DFT results

With PBE+D3(BJ), we obtain for monoclinic NbW3Te8 (space group Pm) a lattice constant a of 6.369 Å, a b lattice parameter of 3.502 Å, a unit cell dimension c of 13.27 Å, a ρ_calc of 9.365 g/cm³, an average nearest-neighbor distance ⟨dNN⟩ of 2.751 Å and a lattice angle β of the conventional cell of 94.05 °.

With HSE06@PBE, we obtain for monoclinic Hf4S5Se3 (space group Cm) a calculated Eg of 1.60 eV.

With SCAN, we obtain for triclinic HfSnGe2O8 (space group P-1) (remark: doubtful: it includes the strain energy of another functional's geometry) a ΔH_mix relative to HfSn3O8 (C2/m) and HfGe3O8 (C2/m) of 10.12 meV per atom.

With PET-MAD-S 1.6 (machine-learned potential), we obtain for tetragonal YInV2O8 (space group I-4) a B0 of 157 GPa.

With DFT-PBE, we obtain for GaScAl2O6 (space group R3) an E_f of -2.80 eV atom⁻¹.

With revPBE, we obtain for the (10-10) hexagonal Pd2Si surface (22.4 Å thick film) a workfunction of 4.42 eV. In the lab, Pd2Si (P-62m) shows a work function of 5.1 eV (approximate mid-value of reported values).

With MACE-MPA-0+D3(BJ) (machine-learned potential), we obtain for the point defect V_S^{0} in monoclinic Mo2SSe2Te (space group P2_1/m) (24-atom supercell, referenced to the pure elements) an E_form of 3.10 eV.

Calculations on cubic V6GaSi (space group Pm-3) with DFT-PBE (remark: doubtful) yield an electronic density of states near the Fermi level (within about 0.4 eV) of 1.292 states/eV per atom and a spin polarisation near the Fermi level of -8.44 %.